{"formula": "AuCuAg₂", "sg": "P4/mmm", "xc": "PBEsol", "remark": "doubtful: the cell and its end members may not have kept one structure", "enthalpy of mixing ΔH_mix from the Pm-3m end members AuCu₃ and AuAg₃ [meV per atom]": 55.39}